Q: What does hybrid DFT (HSE06) give for CaCoGaLa (F-43m, no. 216) (remark: not the ground state)?
A: The lowest optical phonon at the zone centre (negative if imaginary) is 86.34 cm⁻¹.

Task: estimate the rVV10 result for S<sub>2</sub>SbTe (P1, no. 1).
Answer: lowest optical phonon at the zone centre (negative if imaginary) 40.25 cm⁻¹

Task: estimate the DFT (PBEsol) result for scandium aluminate (ScAlO<sub>3</sub>) (R-3c, no. 167).
Answer: lowest optical phonon at the zone centre (negative if imaginary) -204.2 cm⁻¹, mean electronic relative permittivity 4.603, long-wavelength refractive index (mean over directions) 2.145 and birefringence (extraordinary less ordinary index) -0.088

Task: estimate the PET-MAD-S 1.6 (machine-learned potential) result for SrCa2SSe2 (Immm) (-2.4% biaxial strain in the (001) plane).
Answer: lowest optical phonon at the zone centre (negative if imaginary) 111.9 cm⁻¹

Q: What does MACE-MPA-0 (machine-learned potential) give for KMg<sub>2</sub>RbSb<sub>2</sub> (P4mm, no. 99)?
A: The lowest optical phonon at the zone centre (negative if imaginary) is 68.56 cm⁻¹.

Q: What does PET-MAD-S 1.6 (machine-learned potential) give for AlN<sub>3</sub>Sc<sub>2</sub> (C2/m, no. 12) (shear strain of +1.5% between the [010] and [100] directions)?
A: The lowest optical phonon at the zone centre (negative if imaginary) is 98.09 cm⁻¹.

Task: estimate the MACE-MPA-0 (machine-learned potential) result for InNi<sub>2</sub>PdSb (P3m1, no. 156) (at p = 10 GPa).
Answer: lowest optical phonon at the zone centre (negative if imaginary) 83.98 cm⁻¹

Q: What does SevenNet-l3i5 (machine-learned potential) give for FeCo2Sb (I4/mmm)?
A: The lowest optical phonon at the zone centre (negative if imaginary) is 126.3 cm⁻¹.

Task: estimate the HSEsol result for delafossite silver indium oxide (R-3m, no. 166) ([1-100] axis strained uniaxially by -1.2%).
Answer: lowest optical phonon at the zone centre (negative if imaginary) 83.77 cm⁻¹

Q: What does DFT (PBEsol) give for BaS<sub>2</sub>Se<sub>2</sub>Y<sub>2</sub> (Cccm, no. 66)?
A: The lowest optical phonon at the zone centre (negative if imaginary) is -60.17 cm⁻¹, the mean electronic relative permittivity is 5.696 and the long-wavelength refractive index (mean over directions) is 2.387.

Q: What does DFT (r2SCAN) give for Pb<sub>5</sub>Sn<sub>3</sub> (R3m, no. 160)?
A: The lowest optical phonon at the zone centre (negative if imaginary) is 17.32 cm⁻¹.

Q: What does MACE-MPA-0 (machine-learned potential) give for NiRu<sub>3</sub> (Pmm2, no. 25)?
A: The lowest optical phonon at the zone centre (negative if imaginary) is 110.4 cm⁻¹.